Q: What does DFT-PBE give for trigonal Al3As2P (No. 156)?
A: The formation energy from the elements is -0.5 eV per atom.